First-principles data

- a C dangling bond (backed by three Si) near the interface of SiO2 on the polar faces of 4H-SiC, 0.8 Å into the 4H-SiC from interface 2, the C face, (000-1), of 4H-SiC against SiO2, total charge -1, reaction: C-H + H in a bond of the channel → bare C + H2: HISS (remark: one path at one site in one model; the bonds that change differ from those named; only one step of a longer route, starting from an intermediate; the same calculation in HSE06 missed its lab check) energy of the initial state relative to the neutral dangling bond alone, H2 in the gas and an electron at the conduction edge of 4H-SiC -2.97 eV